SnAlAg6 (P4/mmm, no. 123) was studied in r2SCAN, where its E_form equals 0.0 eV atom⁻¹.
Zr2HgI4 (C2/m, no. 12) was studied in r2SCAN + SOC, where its SOC-induced valence-band spin splitting equals 0.00 meV, its linear-in-k valence-band spin-splitting parameter equals 0.00 eV Å, its conduction-band spin splitting equals 0.00 meV and its k-linear conduction-band spin-splitting coefficient equals 0.00 eV Å.
Nb2HfSi2 (P4/mbm, no. 127) was studied in r2SCAN, where its G-modulus equals 129 GPa, its Young's modulus (Y) equals 315 GPa, its Poisson coefficient equals 0.22, its density equals 8.51 g/cm^3, its bulk modulus equals 187 GPa and its universal elastic anisotropy (A_U) equals 0.04.
Within r2SCAN+U, AlFe3Li4O8 (R-3m, no. 166) is found to have a VB1–VB2 splitting in the spin channel of the VBM of 0.00 eV.